When a 2D sheet of ordered In0.5Ga0.5S (two layers, turned 180°, S over Ga) is calculated with PBE+D3 (remark: doubtful), the electron affinity is 4.26 eV.
We ran SCAN on a 2D sheet of S2 Zr1 (two layers, parallel, S over a deeper S) and found that its electron affinity is 5.37 eV.